Calculated properties

With r2SCAN-D4//ωB97X-D3(BJ), we obtain for gaseous YO (name: yttrium monoxide) (remark: not checked against measurements) a vertical ionisation energy (VIE) of 6.09 eV, an adiabatic ionization energy of 6.06 eV, a vertical EA of 1.05 eV, an EA_adiab of 1.09 eV and an anion vertical detachment energy of 1.11 eV.

With CCSD(T)//ωB97X-D3(BJ), we obtain for gaseous GeO(OH)2 (name: dihydroxooxogermanium) (remark: not checked against measurements) a vertical ionisation energy (VIE) of 10.79 eV, an adiabatic ionization energy of 10.37 eV, a vertical EA of 0.37 eV, an EA_adiab of 1.37 eV and an anion vertical detachment energy of 2.64 eV.

Calculations on gaseous ZrBr4 (name: zirconium tetrabromide) with r2SCAN-D4//ωB97X-D3(BJ) yield a vertical ionisation energy (VIE) of 10.16 eV.

Calculations on gaseous ZrCl3(OiPr) (name: trichloro(isopropoxo)zirconium) with ωB97M-V//ωB97X-D3(BJ) (remark: not checked against measurements) yield a vertical ionisation energy (VIE) of 11.00 eV, an adiabatic ionization energy of 10.10 eV, a vertical EA of 0.24 eV, an EA_adiab of 1.02 eV and an anion vertical detachment energy of 1.90 eV.

Calculations on gaseous CoCp(CO)(NH3) (name: ammine(carbonyl)(cyclopentadienyl)cobalt) with B2GP-PLYP-D3(BJ)//ωB97X-D3(BJ) (remark: not checked against measurements; a ground state's spin is unsure; spin-contaminated) yield a vertical ionisation energy (VIE) of 6.10 eV, an adiabatic ionization energy of 5.43 eV and an adiabatic electron affinity (optimised anion fragmented but still loosely held together) of 0.75 eV.

Calculations on gaseous Ir(CO)(NO) (name: carbonyl(nitrosyl)iridium) with B2GP-PLYP-D3(BJ)//ωB97X-D3(BJ) (remark: not checked against measurements; the double hybrid and the other functionals disagree; spin-contaminated) yield a vertical ionisation energy (VIE) of 9.65 eV and an adiabatic ionization energy of 9.52 eV.

Calculations on gaseous GaH3(NMe3) (name: trihydrido(trimethylamine)gallium) with r2SCAN-D4//ωB97X-D3(BJ) (remark: not checked against measurements) yield a vertical ionisation energy (VIE) of 9.40 eV and an adiabatic ionization energy of 8.51 eV.

Calculations on gaseous RuF2(CO) (name: carbonyldifluororuthenium) with r2SCAN-D4//ωB97X-D3(BJ) (remark: not checked against measurements) yield a vertical ionisation energy (VIE) of 9.65 eV, an adiabatic ionization energy of 9.33 eV, a vertical EA of 2.49 eV, an EA_adiab of 2.75 eV and an anion vertical detachment energy of 2.88 eV.

With PBE0-D3(BJ)//ωB97X-D3(BJ), we obtain for gaseous HfCpMe (name: (cyclopentadienyl)(methyl)hafnium) (remark: not checked against measurements) a vertical ionisation energy (VIE) of 6.37 eV, an adiabatic ionization energy of 5.91 eV, a vertical EA of 0.37 eV, an EA_adiab of 0.40 eV and an anion vertical detachment energy of 0.40 eV.

With PBE0-D3(BJ)//ωB97X-D3(BJ), we obtain for gaseous ZnMe(OH) (name: hydroxo(methyl)zinc) (remark: not checked against measurements) a vertical ionisation energy (VIE) of 10.40 eV and an adiabatic ionization energy of 9.98 eV.

With PBE0-D3(BJ)//ωB97X-D3(BJ), we obtain for gaseous Nb(NtBu)F (name: (tert-butylimido)fluoroniobium) (remark: not checked against measurements) a vertical ionisation energy (VIE) of 7.07 eV, an adiabatic ionization energy of 6.82 eV and a vertical EA of 0.85 eV.

Calculations on gaseous GaF2I (name: difluoroiodogallium) with PBE0-D3(BJ)//ωB97X-D3(BJ) yield a vertical ionisation energy (VIE) of 10.72 eV.

With B2GP-PLYP-D3(BJ)//ωB97X-D3(BJ), we obtain for gaseous Mo(C6H6)2 (name: bis(benzene)molybdenum) (remark: not checked against measurements) a vertical ionisation energy (VIE) of 5.48 eV and an adiabatic ionization energy of 5.51 eV.

Calculations on gaseous SiFClBrI (name: bromochlorofluoroiodosilane) with CCSD(T)//ωB97X-D3(BJ) yield a vertical ionisation energy (VIE) of 10.26 eV and an adiabatic ionization energy of 10.01 eV.

Calculations on gaseous RhOBr2 (name: dibromooxorhodium) with PBE0-D3(BJ)//ωB97X-D3(BJ) (remark: not checked against measurements) yield a vertical ionisation energy (VIE) of 9.88 eV, an adiabatic ionization energy of 9.83 eV, a vertical EA of 2.85 eV, an EA_adiab of 3.42 eV and an anion vertical detachment energy of 4.02 eV.

With CCSD(T)//ωB97X-D3(BJ), we obtain for gaseous RuCl2 (name: ruthenium dichloride) (remark: not checked against measurements) a vertical ionisation energy (VIE) of 9.99 eV, an adiabatic ionization energy of 9.78 eV, a vertical EA of 2.59 eV, an EA_adiab of 2.65 eV and an anion vertical detachment energy of 2.71 eV.

With ωB97M-V//ωB97X-D3(BJ), we obtain for gaseous IrMe(CO)3 (name: tricarbonyl(methyl)iridium) (remark: not checked against measurements) a vertical ionisation energy (VIE) of 8.43 eV, an adiabatic ionization energy of 8.24 eV, a vertical EA of 1.01 eV, an EA_adiab of 1.18 eV and an anion vertical detachment energy of 1.31 eV.

Calculations on gaseous Y(OH)2 (name: dihydroxoyttrium) with B2GP-PLYP-D3(BJ)//ωB97X-D3(BJ) (remark: not checked against measurements) yield a vertical ionisation energy (VIE) of 5.74 eV, an adiabatic ionization energy of 5.69 eV, a vertical EA of 0.67 eV, an EA_adiab of 0.73 eV and an anion vertical detachment energy of 0.73 eV.

With PBE0-D3(BJ)//ωB97X-D3(BJ), we obtain for gaseous AlCl3(SMe2) (name: trichloro(dimethyl sulfide)aluminium) (remark: not checked against measurements) a vertical ionisation energy (VIE) of 10.24 eV, a first adiabatic ionization energy (cation fragmented but still loosely held together) of 9.35 eV, an adiabatic electron affinity (optimised anion fragmented but still loosely held together) of 1.07 eV and a VDE (fragmented anion, loosely held together) of 4.77 eV.

Calculations on gaseous SnCl2(NH2) (name: amidodichlorotin) with PBE0-D3(BJ)//ωB97X-D3(BJ) (remark: not checked against measurements) yield a vertical ionisation energy (VIE) of 8.84 eV, an adiabatic ionization energy of 8.04 eV, a vertical EA of 2.48 eV, an EA_adiab of 3.28 eV and an anion vertical detachment energy of 3.95 eV.

Calculations on gaseous BF3(NHMe2) (name: (dimethylamine)trifluoroboron) with B2GP-PLYP-D3(BJ)//ωB97X-D3(BJ) (remark: not checked against measurements) yield a vertical ionisation energy (VIE) of 12.24 eV and a first adiabatic ionization energy (cation fragmented but still loosely held together) of 9.12 eV.

Calculations on gaseous SnF(OH) (name: fluoro(hydroxo)tin) with PBE0-D3(BJ)//ωB97X-D3(BJ) (remark: not checked against measurements) yield a vertical ionisation energy (VIE) of 10.50 eV, an adiabatic ionization energy of 10.09 eV, a vertical EA of 0.64 eV, an EA_adiab of 0.82 eV and an anion vertical detachment energy of 0.93 eV.

Calculations on gaseous Si(NMe2)2(OiPr) (name: bis(dimethylamido)(isopropoxo)silicon) with r2SCAN-D4//ωB97X-D3(BJ) (remark: not checked against measurements) yield a vertical ionisation energy (VIE) of 6.64 eV, an adiabatic ionization energy of 5.29 eV, a vertical EA of 0.19 eV, an EA_adiab of 1.01 eV and an anion vertical detachment energy of 1.61 eV.

With ωB97M-V//ωB97X-D3(BJ), we obtain for gaseous Ti(SMe)4 (name: tetrakis(methanethiolato)titanium) (remark: not checked against measurements) a vertical ionisation energy (VIE) of 8.72 eV, an AIE (cation rearranges) of 8.07 eV, a vertical EA of 1.67 eV, an EA_adiab of 2.27 eV and an anion vertical detachment energy of 2.62 eV.